Computed values

[PBE] Fe3NiB4 (Pm, No. 6) (remark: doubtful: it includes the strain energy of another functional's geometry): energy of mixing from FeB and NiB in the Pnma structure = -5.963 meV/atom